formula; symmetry; case; functional; remark; result
HfNb3Se2; P21/m; -; r2SCAN+rVV10; -; bulk modulus 88 GPa
thenardite-type Cd2SiO4; -; -; r2SCAN meta-GGA; -; net moment 0.0 μB per atom
Ni5Ga2Al; #65; -; r2SCAN meta-GGA; -; "density 8.35 g/cm³; energy above competing phases 13 meV/atom; cohesive energy 4.48 eV/atom; states at Fermi level 0.46 per eV per atom"
BaMgO2; #152; element: O, temperature: 1200, vacancies: 2; PET-MAD corrected by r2SCAN+U, by classical dynamics; an upper limit; "log10 of O's tracer diffusion coefficient (or its upper limit) at 1200 K with 2% of its sites empty, in dynamics under a potential corrected by DFT -8.00 cm²/s; log ionic conductivity of O (or its upper limit) at 1200 K with 2% of its sites empty -2.67 log₁₀ of S/cm"